| Crystal | Space group | System | Functional | Remark | Result |
|---|---|---|---|---|---|
| La2Cu2O2TeS | P4mm | H at an interstitial site | r²SCAN with HSE06 band edges | - | transition level above valence band (+1/-1) 0.72 eV; transition level below conduction band (+1/-1) 1.58 eV |
| Cu | Fm-3m | dilute Mn solute | r2SCAN meta-GGA | it replaces Cu | heat of solution from its element 0.08 eV; heat of solution at saturation 0.26 eV; change of volume 3.4 Å³ per solute atom; solute moment 3.9 μB |
| MgGa2O4 | P4_122 | Li substituting for Mg | DD-RSH-CAM | - | transition level above valence band (+1/0) 1.80 eV; transition level below conduction band (+1/0) 4.56 eV; transition level above valence band (0/-1) 2.31 eV; transition level below conduction band (0/-1) 4.06 eV |
| La2YMg6 | P6/mmm | (11-20) surface, ending in Mg (out of 3 Mg) over 2 Mg (out of 3 Mg) and La2Y | r2SCAN meta-GGA | - | outer atoms move out from slab middle (Mg) -0.26 Å |
| CsCl-type PbSe(211) | - | outermost layer PbSe, subsurface PbSe | r²SCAN+rVV10 | - | tensile surface stress averaged over directions 0.0 N/m |
| cubic Sc2O3 | Ia-3 | Si on Sc's site next to interstitial H | r2SCAN meta-GGA | - | binding energy (positive if they attract) (Si_Sc(+1) + H_i(+1) → Si_Sc–H_i(+2)) 0.14 eV; binding energy (positive if they attract) (Si_Sc(+1) + H_i(-1) → Si_Sc–H_i(0)) 0.20 eV; binding energy (positive if they attract) (Si_Sc(-1) + H_i(-1) → Si_Sc–H_i(-2)) -0.48 eV |
| Sc6Bi5Te(131) | C2/m | outermost layer Sc6Bi5Te, subsurface Sc6Bi5Te | r²SCAN+rVV10 | - | work function 3.91 eV |
| KCu2H3Se2O10 | C2/m | (11-2) surface, ending in half a plane of O over O (out of HO2), KSe (out of KCuHSe2O2), O (out of HO2), half a plane of O and Cu and, on the other side, ending in half a plane of O over HO (out of HO2), CuHSeO2 (out of KCuHSe2O2), HO (out of HO2), half a plane of O and Cu | r2SCAN meta-GGA | - | mean surface energy 0.43 J/m²; filled surface states above valence top 0.21 eV; mean tensile surface stress averaged over directions 0.0 N/m |
| Y3PTe2 | C2/m | (131) surface, ending in Y over YPTe2 | r²SCAN+rVV10 | - | tensile surface stress averaged over directions 1.4 N/m |
| monoclinic HfO2 | P2_1/c | Mn substituting for Hf | HSE06 hybrid DFT | - | emission width at 300 K (electron capture at charge -1) 0.84 eV |
| CaIn(110) | Pm-3m | outermost layer CaIn, subsurface CaIn | r2SCAN meta-GGA | - | outer atoms move out from slab middle (Ca) 0.26 Å; outer atoms move out from slab middle (In) -0.12 Å |
| Y4Zr3O12 | P-1 | antisite Y on the Zr sublattice, 2i site at (0.15, 0.6, 0.33), under the growth conditions most favorable for the defect | r²SCAN with HSE06 band edges | - | formation energy with Fermi level in mid gap -0.52 eV |
| Sr4PdO6(11-20) | R-3c | outermost layer 2 Sr, subsurface 2 O, from the bulk band edges | HSE06 hybrid DFT | - | electron affinity 1.14 eV |
| BiTa7O19 | P-6c2 | Ni substituting for Ta, Wyckoff position 2c at (1/3, 2/3, 0) | r²SCAN with HSE06 band edges | further charges may be stable | zero phonon line (electron capture at charge -2) 2.91 eV; relaxation energy (electron capture at charge -2) 0.93 eV; mean phonon energy (electron capture at charge -2) 74 meV; lower bound on the Huang Rhys factor (electron capture at charge -2) 12.7; classical barrier to nonradiative capture (electron capture at charge -2) 1.04 eV; emission peak if radiative (electron capture at charge -2) 1.97 eV |
| Ba2HfTiO6 | P4mm | vacant O site, Wyckoff position 1b at (0.5, 0.5, 0.96), most favourable chemical potential limit for the defect | r²SCAN with HSE06 band edges | further charges may be stable | formation energy with Fermi level in mid gap -2.59 eV |
| Mg2ZnP2 | P3m1 | Al on Mg's site, site 1a at 0 0 0, in the growth that favours it most | r²SCAN with HSE06 band edges | - | formation energy with Fermi level in mid gap 0.17 eV |
| Mg6SeS5 | C2/m | vacant Mg site, Wyckoff 8j, x = 0.24, y = 0.33, z = 0.75 | r²SCAN with HSE06 band edges | - | emission width at 300 K (electron capture at charge -1) 0.42 eV |
| Pd3RhTe8 | C2/m | - | r²SCAN+rVV10 | - | exfoliation energy 39.9 meV/Å²; exfoliation energy 187 meV/atom; layer states at Fermi level 0.20 per eV per atom; layer work function 4.98 eV; layer thickness between outermost nuclei 2.90 Å |
| LaZr2F11 | Ibam | - | r2SCAN meta-GGA | - | nearest neighbours (Zr–F) 2.03 Å; nearest neighbours (La–F) 2.42 Å |
| C14H14Cl2N4Pb | P2/c | - | r²SCAN+rVV10 | - | energy above hull 223 meV/atom; cohesive energy 4.83 eV/atom; density 2.10 g/cm³; formation energy with spin-orbit coupling -0.093 eV/atom |
| C13H11CdCl2NO5(001) | P2_1 | outermost layer Cl, subsurface Cl and Cd, from the bulk band edges | r²SCAN+rVV10 | - | electron affinity 4.60 eV |
| monoclinic ZrO2 | - | Ge substituting for Zr | DD-RSH-CAM | - | transition level above valence band (+2/0) 1.71 eV; transition level below conduction band (+2/0) 4.57 eV; transition level above valence band (0/-2) 4.40 eV; transition level below conduction band (0/-2) 1.87 eV |
| ilmenite-type LiNbO3(0001) | R-3 | outermost layer Li, subsurface 3 O | r2SCAN meta-GGA | - | outer atoms move out from slab middle (Li) -0.54 Å |
| Zr3Se(100) | P4_2/n | outermost layer Zr, subsurface Se | r2SCAN meta-GGA | - | work function 3.26 eV |